First-principles data

According to r2SCAN meta-GGA, cubic ThPo [Pm-3m] has a net spin moment of 0.00 μ_B/atom. According to r2SCAN meta-GGA, cubic PtZnAs [F-43m] has a net spin moment of 0.00 μ_B/atom. At the r2SCAN+rVV10 level, tetragonal SnMoO4 [I41/a] shows a net spin moment of 0.00 μ_B/atom. At the r2SCAN meta-GGA level, TiFeGe [P-62m] shows a net spin moment of 0.00 μ_B/atom. At the r2SCAN meta-GGA level, cubic Na2AuH6 [Fm-3m] shows a net spin moment of 0.00 μ_B/atom. According to r2SCAN meta-GGA, tetragonal Na2BaAs2 [I4/mmm] has a net spin moment of 0.00 μ_B/atom. According to r2SCAN meta-GGA, layered perovskite BaLa4Ti4O15 has a net spin moment of 0.00 μ_B/atom. At the GGA-PBE level, rhombohedral BaPd3HgS2 [R-3m] shows a net spin moment of 0.00 μ_B/atom. At the r2SCAN+D4 level, rhombohedral N3S3Cl3 [R3m] shows a net spin moment of 0.00 μ_B/atom. At the r2SCAN meta-GGA level, SrWO4 [P4/nbm] shows a net spin moment of 0.00 μ_B/atom. According to r2SCAN meta-GGA, rhombohedral PtSe [R-3] has a net spin moment of 0.00 μ_B/atom. At the r2SCAN meta-GGA level, tetragonal K2VOF5 [I4mm] shows a net spin moment of 0.00 μ_B/atom. According to r2SCAN meta-GGA, orthorhombic K2Cd2SnP [Pmma] has a net spin moment of 0.00 μ_B/atom. At the r2SCAN meta-GGA level, hexagonal Zr5Ir3P [P63/mcm] shows a net spin moment of 0.00 μ_B/atom. At the r2SCAN meta-GGA level, orthorhombic lithium monoarsenide [P212121] shows a net spin moment of 0.00 μ_B/atom. At the r2SCAN meta-GGA level, CaAl2C2 [P-3m1] shows a net spin moment of 0.00 μ_B/atom. At the r2SCAN meta-GGA level, tetragonal YNi2Ge2 [I4/mmm] shows a net spin moment of 0.00 μ_B/atom. According to HSE06 hybrid DFT, orthorhombic Rb2PtS2 [Immm] has a net spin moment of 0.00 μ_B/atom. At the r2SCAN+rVV10 level, orthorhombic selenious anhydride [P212121] shows a net spin moment of 0.00 μ_B/atom. At the r2SCAN meta-GGA level, orthorhombic TiGeO4 [Cmmm] shows a net spin moment of 0.00 μ_B/atom. At the r2SCAN+rVV10 level, hexagonal TlAgCdSe2 [P63mc] shows a net spin moment of 0.00 μ_B/atom. At the r2SCAN+rVV10 level, Nb3SbTe3 [P63/m] shows a net spin moment of 0.00 μ_B/atom. At the r2SCAN meta-GGA level, hexagonal PdRhO2 [P63/mmc] shows a net spin moment of 0.00 μ_B/atom. At the r2SCAN meta-GGA level, SrPb(CO3)2 [Cm] shows a net spin moment of 0.00 μ_B/atom.